First-principles data

Task: estimate the GGA-PBEsol result for rock salt GaN with Mg on 16.7% of the cation sites and Hf on 16.7% of the cation sites (stress-free, one quasi-random Ga32Mg8Hf8N48 cell) (remark: the same calculation in HSE06 missed its lab check).
Answer: computed band-gap energy (counting any defect levels) 1.73 eV